Simulation summary

Crystal & Symmetry & Theory & Remark & Formation energy referenced to the I$\bar{4}$ phases of Al$_5$NP$_4$ and Ga$_5$NP$_4$ [meV/atom] \\
\hline
Ga$_3$Al$_2$NP$_4$ & No. 5 & r2SCAN+D4 & doubtful: it includes the strain energy of another functional's geometry & -15.93 \\
Ga$_2$Al$_3$NP$_4$ & No. 1 & HSE06 hybrid DFT & - & -20.33 \\
Ga$_4$AlNP$_4$ & No. 1 & DFT-LDA & doubtful: it includes the strain energy of another functional's geometry & -7.803 \\